H interstitial near the o-Hf₀.₅Zr₀.₅O₂(100)/a-SiO₂ interface, 2.7 Å into the amorphous SiO2 from interface 2, bonded to 1 O at charge +1, bonded to 1 Si + 1 Zr at charge -1
functional: DFT-HSE06
remark: one site in one model; its depth differs with its charge; this method missed its lab check
transition level above valence band of orthorhombic Hf0.5Zr0.5O2 (+1/-1): 4.44 eV
transition level below conduction band of orthorhombic Hf0.5Zr0.5O2 (+1/-1): 1.12 eV
transition level above valence band of amorphous SiO2 (+1/-1): 4.96 eV
transition level below conduction band of amorphous SiO2 (+1/-1): 2.51 eV